We ran TM on WPd6Ga (space group P4/mmm) (+2% biaxial strain in the (100) plane, other dimensions held) and found that its density of states within about 0.2 eV of the Fermi level is 0.738 states/eV per atom.
We ran r2SCAN+D3(BJ) on orthorhombic C13H6F4O4Te (space group P212121, no. 19) (remark: doubtful) and found that its mean electron mass is 4.09 electron masses.
We ran DFT-PBEsol on SrZrF6 (space group R-3) (remark: doubtful) and found that its mean electron mass is 3.13 electron masses.
When trigonal Ga8TeSe4S3 (space group P3m1, no. 156) is calculated with r2SCAN+D3(BJ), the energy of formation is -0.67 eV per atom.